We ran HSE06 on the As–Al complex (AsSi–AlSi) in α-quartz SiO2 (total magnetic moment 1 μB for q = +1 and 0 μB for q = 0) (remark: from an extrapolated curve; such barriers missed their lab check, and real ones can be far lower) and found that its classical activation energy for hole capture at charge 0, from the CC diagram is 0.05 eV and its Marcus barrier for hole capture in charge state 0 is 0.09 eV.
When interstitial Fe in α-Al2O3 (space group R-3c) (net spin 2 μB at charge +2 and 3 μB at charge +1, in a metastable form at charge +2) is calculated with HISS (remark: a lower electronic state was found; from an extrapolated curve; such barriers missed their lab check, and real ones can be far lower), the classical activation energy for hole capture at charge +1, from the CC diagram is 1.78 eV.
When P on Si's site next to a vacancy of C in 4H-SiC (space group P63mc) (on the hexagonal site of Si and the quasi-cubic site of C, net spin 1 μB at charge 0 and 0 μB at charge -1) is calculated with HISS (remark: such barriers missed their lab check, and real ones can be far lower), the classical electron trapping barrier from configuration-coordinate potential energy curves, defect charge 0 before capture is 0.07 eV, the non-radiative electron-capture barrier by Marcus theory, starting from charge state 0 is 0.02 eV and the Marcus barrier for hole capture in charge state -1 is 1.88 eV.
When Sb on Ga's site in zinc-blende GaAs (space group F-43m) (net spin 1 μB at charge +1 and 0 μB at charge 0) is calculated with DD-r²SCAN (remark: such barriers missed their lab check, and real ones can be far lower), the classical electron trapping barrier from configuration-coordinate potential energy curves, defect charge +1 before capture is 0.03 eV, the non-radiative electron-capture barrier by Marcus theory, starting from charge state +1 is 0.02 eV, the classical activation energy for hole capture at charge 0, from the CC diagram is 1.57 eV and the Marcus barrier for hole capture in charge state 0 is 1.72 eV.
We ran DD-r²SCAN on the C–Au complex (C_i–Au_Si) in diamond cubic Si (total magnetic moment 0 μB for q = -1 and 1 μB for q = -2) (remark: the same atoms are lower as another defect; the spin is unsure; may be a broken-symmetry spin state; such barriers missed their lab check, and real ones can be far lower) and found that its classical electron trapping barrier from configuration-coordinate potential energy curves, defect charge -1 before capture is 0.00 eV, its non-radiative electron-capture barrier by Marcus theory, starting from charge state -1 is 0.00 eV and its Marcus barrier for hole capture in charge state -2 is 2.45 eV.
When B on Si's site next to a vacancy of N in beta-Si3N4 (space group P63/m) (on the N site with 3 Si neighbours at a mean 1.73 Å, net spin 0 μB at charge +2 and 1 μB at charge +1) is calculated with DD-r²SCAN (remark: one charge is never the lowest (negative U); from an extrapolated curve; such barriers missed their lab check, and real ones can be far lower), the classical electron trapping barrier from configuration-coordinate potential energy curves, defect charge +2 before capture is 0.92 eV.
When the S–Al complex (SGe–AlGe) in Ge-I (total magnetic moment 1 μB for q = 0 and 0 μB for q = -1) is calculated with HSE06 (remark: it has rearranged away from the named sites; one vibration describes it poorly; from an extrapolated curve; such barriers missed their lab check, and real ones can be far lower), the classical activation energy for hole capture at charge -1, from the CC diagram is 0.00 eV.
When Hg on the Ge site (HgGe) in rutile GeO2 (total magnetic moment 1 μB for q = +1 and 2 μB for q = 0) is calculated with HISS (remark: such barriers missed their lab check, and real ones can be far lower), the classical electron trapping barrier from configuration-coordinate potential energy curves, defect charge +1 before capture is 1.65 eV, the non-radiative electron-capture barrier by Marcus theory, starting from charge state +1 is 2.27 eV, the classical activation energy for hole capture at charge 0, from the CC diagram is 0.00 eV and the Marcus barrier for hole capture in charge state 0 is 0.00 eV.
When Ca on Ga's site next to a vacancy of Ga in wurtzite GaN (space group P63mc) (net spin 2 μB at charge +2 and 1 μB at charge +1) is calculated with HISS (remark: the same atoms are lower as another defect; from an extrapolated curve; such barriers missed their lab check, and real ones can be far lower), the classical electron trapping barrier from configuration-coordinate potential energy curves, defect charge +2 before capture is 1.81 eV.
When W on Hf's site next to interstitial H in HfZrO4 (space group Pc) (net spin 1 μB at charge +2 and 2 μB at charge +1, in a metastable form at charge +1) is calculated with HISS (remark: the pair isn't bound at some charges; the host also self-traps holes; from an extrapolated curve; such barriers missed their lab check, and real ones can be far lower), the classical activation energy for hole capture at charge +1, from the CC diagram is 1.99 eV.
We ran r2SCAN on Ti on Y's site in cubic Y2O3 (space group Ia-3) (on the Y site with 6 O neighbours at a mean 2.28 Å, net spin 1 μB at charge 0 and 2 μB at charge -1) (remark: from an extrapolated curve; such barriers missed their lab check, and real ones can be far lower) and found that its classical electron trapping barrier from configuration-coordinate potential energy curves, defect charge 0 before capture is 0.17 eV and its non-radiative electron-capture barrier by Marcus theory, starting from charge state 0 is 0.18 eV.
When N on O's site next to Sn on Ga's site in InGaZnO4 (space group P2/m) (with its cations ordered, on the O site with 2 Ga + 2 Zn neighbours at a mean 2.03 Å, net spin 1 μB at charge +3 and 0 μB at charge +2) is calculated with HISS (remark: one charge is never the lowest (negative U); the pair isn't bound at some charges; such barriers missed their lab check, and real ones can be far lower), the classical electron trapping barrier from configuration-coordinate potential energy curves, defect charge +3 before capture is 0.28 eV, the non-radiative electron-capture barrier by Marcus theory, starting from charge state +3 is 0.31 eV, the classical activation energy for hole capture at charge +2, from the CC diagram is 0.01 eV and the Marcus barrier for hole capture in charge state +2 is 0.01 eV.
We ran r2SCAN on the O–H complex (O_i–H_i) in bixbyite In2O3 (spin magnetic moments of 0 and 1 μB in charge states +1 and 0, respectively, metastable in charge state +1) (remark: one charge is never the lowest (negative U); one vibration describes it poorly; such barriers missed their lab check, and real ones can be far lower) and found that its classical electron trapping barrier from configuration-coordinate potential energy curves, defect charge +1 before capture is 0.60 eV.
We ran HSE06 on La on the Ca site (LaCa) in cubic CaF2 (space group Fm-3m, cubic) (total magnetic moment 0 μB for q = -1 and 1 μB for q = -2) (remark: a lower electronic state was found; such barriers missed their lab check, and real ones can be far lower) and found that its classical electron trapping barrier from configuration-coordinate potential energy curves, defect charge -1 before capture is 0.23 eV and its non-radiative electron-capture barrier by Marcus theory, starting from charge state -1 is 0.23 eV.
When a H interstitial (H_i) in zincblende ZnSe (total magnetic moment 1 μB for q = 0 and 0 μB for q = -1) is calculated with r2SCAN (remark: one charge is never the lowest (negative U); one vibration describes it poorly; such barriers missed their lab check, and real ones can be far lower), the classical electron trapping barrier from configuration-coordinate potential energy curves, defect charge 0 before capture is 0.00 eV.
We ran HSE06 on Se on the O site (SeO) in monoclinic Ga2O3 (O site in a shell of 4 Ga, mean radius 2.01 Å, charge states +4 and +3 with net moments of 0 μB and 1 μB respectively, the +3 state being metastable) (remark: it has rearranged away from the named sites; one charge is never the lowest (negative U); an unsure charge correction; from an extrapolated curve; such barriers missed their lab check, and real ones can be far lower) and found that its classical electron trapping barrier from configuration-coordinate potential energy curves, defect charge +4 before capture is 0.01 eV and its non-radiative electron-capture barrier by Marcus theory, starting from charge state +4 is 0.00 eV.
When Os on the Ti site (OsTi) in tetragonal SrTiO3 (space group I4/mcm, tetragonal) (total magnetic moment 2 μB for q = 0 and 1 μB for q = -1) is calculated with HISS (remark: depends on the cell's size; may include a distortion of the host itself; such barriers missed their lab check, and real ones can be far lower), the classical electron trapping barrier from configuration-coordinate potential energy curves, defect charge 0 before capture is 0.01 eV, the non-radiative electron-capture barrier by Marcus theory, starting from charge state 0 is 0.02 eV and the Marcus barrier for hole capture in charge state -1 is 2.06 eV.
When Pd on the Ga site (PdGa) in zincblende GaP (total magnetic moment 2 μB for q = -1 and 1 μB for q = -2) is calculated with HISS (remark: the spin is unsure; from an extrapolated curve; such barriers missed their lab check, and real ones can be far lower), the classical electron trapping barrier from configuration-coordinate potential energy curves, defect charge -1 before capture is 0.83 eV.
When the H–Sn complex (H_i–Sn_Zn) in wurtzite ZnO (space group P6_3mc, hexagonal) (spin magnetic moments of 0 and 1 μB in charge states +3 and +2, respectively, metastable in charge state +3) is calculated with HISS (remark: one charge is never the lowest (negative U); the pair isn't bound at some charges; one vibration describes it poorly; from an extrapolated curve; such barriers missed their lab check, and real ones can be far lower), the classical electron trapping barrier from configuration-coordinate potential energy curves, defect charge +3 before capture is 0.01 eV.
We ran HISS on Ge on the Hf site (GeHf) in hafnon (HfSiO4) (total magnetic moment 1 μB for q = -1 and 0 μB for q = -2) (remark: one charge is never the lowest (negative U); such barriers missed their lab check, and real ones can be far lower) and found that its classical electron trapping barrier from configuration-coordinate potential energy curves, defect charge -1 before capture is 0.65 eV, its non-radiative electron-capture barrier by Marcus theory, starting from charge state -1 is 0.71 eV and its Marcus barrier for hole capture in charge state -2 is 1.30 eV.
When an O-on-N antisite (ON) in orthorhombic Si2N2O (space group Cmc2_1, orthorhombic) (total magnetic moment 0 μB for q = +1 and 1 μB for q = 0) is calculated with r2SCAN (remark: one charge is never the lowest (negative U); one vibration describes it poorly; such barriers missed their lab check, and real ones can be far lower), the classical activation energy for hole capture at charge 0, from the CC diagram is 0.33 eV.
When Au on the Mg site (AuMg) in B1 MgO (total magnetic moment 1 μB for q = 0 and 0 μB for q = -1) is calculated with HISS (remark: from an extrapolated curve; such barriers missed their lab check, and real ones can be far lower), the classical activation energy for hole capture at charge -1, from the CC diagram is 1.31 eV.
We ran r2SCAN on Au on Al's site in wurtzite AlN (space group P63mc) (net spin 2 μB at charge 0 and 1 μB at charge -1) (remark: from an extrapolated curve; such barriers missed their lab check, and real ones can be far lower) and found that its classical activation energy for hole capture at charge -1, from the CC diagram is 0.66 eV.
We ran HSE06 on B on N's site in BN (space group F-43m) (net spin 1 μB at charge +1 and 2 μB at charge 0) (remark: the spin is unsure; from an extrapolated curve; such barriers missed their lab check, and real ones can be far lower) and found that its classical electron trapping barrier from configuration-coordinate potential energy curves, defect charge +1 before capture is 2.26 eV.